Computed values

crystal; symmetry; system; functional; remark; defect formation enthalpy ΔH_f [eV]
ordered Ta₀.₇₅Nb₀.₂₅; Fm3̄m; neutral tantalum-on-niobium antisite, tantalum-rich, 32 atoms/cell; LDA; doubtful: it includes the strain energy of another functional's geometry; 0.0